First-principles data

Compound & Space group & System & Theory & Remark & γ$_{surf}$ [J/m2] & measured \\
\hline
(010) orthorhombic intermetallic MnPt$_6$Zn$_5$ surface & Cmmm & thickness t = 6.0 Å & DFT (PBEsol) & not the ground state & 1.82 & - \\
(100) orthorhombic Al$_2$AsP surface & Pca2$_1$ & thickness t = 10.2 Å & HSE06 hybrid DFT & - & 0.66 & - \\
(11$\bar{2}$0) rhombohedral tantalum ruthenium cobalt silicide Ta$_2$RuCoSi$_2$ surface & R$\bar{3}$m & thickness t = 7.8 Å & PET-OMat-S (machine-learned potential) & - & 2.00 & - \\
(001) monoclinic calcium niobium nitride Ca$_2$NbN$_3$ surface & C2/c & thickness t = 7.9 Å & DFT (PBEsol) & - & 1.45 & - \\
La3GeS2 & P-3m1 & (11-20) surface, 6.4 Å film & PET-OMat-S (machine-learned potential) & - & 0.98 & - \\
(100) tetragonal hafnium niobium nitride HfNb$_2$N surface & P4/nmm & thickness t = 9.7 Å & DFT-LDA & doubtful: it includes the strain energy of another functional's geometry & 2.68 & - \\
Ti2Co2In & P4/mbm & (100) surface, 10.5 Å film & HSE06 hybrid DFT & doubtful: it includes the strain energy of another functional's geometry & 1.97 & - \\
(001) tetragonal zinc selenide ZnSe surface & P4$_2$/mnm & thickness t = 12.0 Å & DFT-LDA & doubtful: it includes the strain energy of another functional's geometry & 0.57 & ZnSe (F-43m): surface energy = 0.6 J/m² ((110) face, fracture energy, fracture experiments) \\
(100) tetragonal intermetallic CaMgZn$_2$Al surface & I$\bar{4}$m2 & thickness t = 12.6 Å & SevenNet-l3i5 (machine-learned potential) & - & 0.69 & - \\
(010) B19′ PdTi surface & - & thickness t = 11.3 Å & PET-OMat-S (machine-learned potential) & doubtful & 1.59 & - \\
CaIrGa4 & Pmma & (001) surface, 6.9 Å film & HSE06 hybrid DFT & doubtful: it includes the strain energy of another functional's geometry & 1.11 & - \\
(100) tetragonal magnesium cobalt germanide MgCoGe surface & P4/nmm & thickness t = 17.3 Å & r2SCAN+rVV10 & - & 1.72 & - \\
(110) cubic intermetallic MgFeRhPt surface & F$\bar{4}$3m & thickness t = 8.6 Å & PET-OMat-S (machine-learned potential) & - & 1.50 & - \\
(100) tetragonal intermetallic MgPt$_5$Pd$_2$ surface & I4/mmm & thickness t = 3.9 Å & EAM (force field) & - & 1.79 & - \\
Nb5Cr4Al & P4/mmm & (110) surface, 8.8 Å film & HSE06 hybrid DFT & doubtful: it includes the strain energy of another functional's geometry & 2.68 & - \\
(100) tetragonal yttrium tin selenide Y$_5$SnSe$_4$ surface & I4/m & thickness t = 13.7 Å & r2SCAN meta-GGA & - & 0.81 & - \\